Computed values

At the DFT (r2SCAN) level, a Zn atom (bonded to 3 O; 3.05 Å from the defect) at an O vacancy holding two H (charge +2; as one H on metal and a hydroxyl; the missing O was bonded to 1 In, 1 Ga and 2 Zn; nearest metals Ga at 1.8 Å, Zn at 2.1 Å, In at 2.3 Å, Zn at 2.5 Å and Zn at 3.3 Å) in amorphous InGaZnO4 (cooled at 270 K/ps) (remark: not checked against measurements; a learned potential made the glass; without the cell's charged background, about 0.2 eV higher per unit of positive charge; with the core hole its sign may differ) shows an initial-state ΔBE(Zn 1s) vs. the Zn mean in the defect-free film of 0.72 eV and a Zn 1s BE shift (initial state only, same atom, defective minus pristine) of -0.09 eV.